Computed values

| Compound | Symmetry | System | Functional | Remark | Result |
|---|---|---|---|---|---|
| AgInAsI | R3m | - | SevenNet-l3i5 (machine-learned potential) | - | enthalpy of formation -0.26 eV per atom |
| HgMnK2F6 | I4/mmm | - | PBE+U | - | volume per atom 17.3 A^3/atom |
| ordered K1.5Na0.5TeO3 | P-3 | -3.6% biaxial strain in the (0001) plane, other dimensions held | r2SCAN+D4 | - | electron band mass 1.17 m₀ |
| BaTiO3 | Amm2 | +2% biaxial strain in the (100) plane, other dimensions held | DFT-PBEsol | - | E_strained − E_unstrained 6.339 meV atom⁻¹; mean in-plane stress σ_∥ (positive = tensile) 4.002 GPa |
| InTa4Te4Se4 | F-43m | - | DFT-PBEsol | - | enthalpy of formation -0.55 eV per atom |
| Al2GaScO6 | R32 | R32 order with 25% unlike pairs | DFT-PBE | doubtful: it includes the strain energy of another functional's geometry | energy relative to the R3 ordering 3.101 meV atom⁻¹ |
| PbBaOS | R3m | +2% uniaxial strain along [0001], other dimensions held | RPBE | - | electron band mass 0.31 m₀ |
| MgCAg3 | Pm-3m | - | SCAN | - | density of electronic states g(E) within roughly 0.2 eV on either side of the Fermi level 0.169 states/eV per atom |
| ordered MgSi0.25Ge0.75 | Amm2 | - | DFT-PBE | - | mass density 3.663 g/cm³; average nearest-neighbor distance 2.779 angstrom; a-axis length 4.333 angstrom; lattice parameter b 7.912 angstrom; c-axis length 9.075 angstrom; mean Mg-site bond distance (CN = 4) 2.877 angstrom |
| SnSiO4 | Cmmm | - | CHGNet 0.3.0 (machine-learned potential) | - | lowest zone-centre optic mode frequency (negative when imaginary) 118.2 cm^-1 |
| CoCuYP2 | I-4m2 | - | DFT-PBE | - | volume per atom 14.4 A^3/atom |
| AlYO3 | I4/mcm | - | DFT-PBE | without LO-TO splitting | maximum zone-center phonon frequency (no LO-TO splitting) 774 cm^-1 |